Calculated properties

Calculations on Ti3Mo (space group Immm) with DFT-r2SCAN yield a formation energy of -0.06 eV/atom.

With PET-OMAD-S (machine-learned potential), we obtain for tetragonal In2N5Sc3 (space group I4/mmm) a formation energy of -1.14 eV/atom.

Calculations on tetragonal InPt5Si (space group P4/mmm) with PET-MAD-S 1.6 (machine-learned potential) yield a formation energy of -0.60 eV/atom.

With DFT-PBEsol, we obtain for orthorhombic Cu3GeLa4 (space group Pmm2) a formation energy of -0.30 eV/atom.

With DFT-PBEsol, we obtain for tetragonal Ag2GeHgSe4 (space group I-42m) a formation energy of -0.17 eV/atom.

With DFT-r2SCAN, we obtain for TaNbCr4 (space group F-43m) a formation energy of 0.10 eV/atom.

Calculations on HfZrSn2S8 (space group I-4m2) with DFT-r2SCAN yield a formation energy of -0.98 eV/atom.

Calculations on cubic CuMgRhSn (space group F-43m) with DFT-HSE06 yield a formation energy of -0.46 eV/atom.

Calculations on tetragonal CaFH2Rb (space group P4/mmm) with DFT (LDA) (remark: doubtful: it includes the strain energy of another functional's geometry) yield a formation energy of -1.57 eV/atom.

Calculations on Y2ZrIr3 (space group P-3m1) with DFT-PBEsol yield a formation energy of -0.75 eV/atom.

Calculations on tetragonal CuIn3Y (space group I4mm) with DFT-r2SCAN yield a formation energy of -0.35 eV/atom.

Calculations on ZrTiLiIn (space group P4mm) with DFT (LDA) (remark: doubtful: it includes the strain energy of another functional's geometry) yield a formation energy of 0.02 eV/atom.

Calculations on rhombohedral Bi2GeSnTe5 (space group R3m) with r2SCAN+rVV10 yield a formation energy of -0.20 eV/atom.

With PET-MAD-S 1.6 (machine-learned potential), we obtain for LaScRu (space group P4/nmm) (remark: doubtful: it relaxed to a cell whose proportions differ from the given one's by over 8%) a formation energy of -0.34 eV/atom.

Calculations on tetragonal H2HfS (space group I4mm) with DFT-r2SCAN yield a formation energy of -0.90 eV/atom.

Calculations on trigonal In3Rh2 (space group P-3m1) with DFT (LDA) yield a formation energy of -0.38 eV/atom.